When Rb2Tl2HgMn5Te8 (P21212) is calculated with r2SCAN+rVV10, the modulus of rigidity is 10 GPa and the modulus of elasticity in tension is 27 GPa.
We ran r2SCAN+U on monoclinic LiNiAsO$_{4}$ (P2/c) and found that its calculated minimum direct energy gap is 2.89 eV.
When monoclinic In$_{11}$HfSn$_{4}$O$_{24}$ (C2) is calculated with r2SCAN+rVV10, the mass density is 7.16 g/cm3, the formation energy ΔE$_{cp}$ relative to the most competing phases is 109 meV per atom, the crystal binding energy relative to isolated atoms is 4.85 eV/atom and the density of states at the Fermi level is 0.10 per eV per atom.
When tetragonal CuGaO$_{2}$ (I$\bar{4}$m2) is calculated with r2SCAN+U, the mass density is 5.07 g/cm3 and the formation energy ΔE$_{cp}$ relative to the most competing phases is 126 meV per atom. Experiment gives CuGaO2 (R-3m) a density of 6.034 g/cm³ (X-ray).
When rhombohedral HoSc$_{2}$Mn$_{9}$ (R$\bar{3}$m) is calculated with DFT (r2SCAN), the formation energy from the elements is -0.08 eV/atom.
We ran DFT (r2SCAN) on Tl3VO4 (I-43m) and found that its net magnetic moment μ is 0.00 μB per atom.
When monoclinic Ca$_{2}$CdBi$_{2}$ (Pm) is calculated with DFT (r2SCAN), the mean atomic volume is 31.3 Å^3/atom.
When trigonal Bi$_{3}$PdGe$_{2}$Sb$_{3}$O$_{18}$ (P312) is calculated with r2SCAN+rVV10, the modulus of rigidity is 72 GPa and the modulus of elasticity in tension is 187 GPa.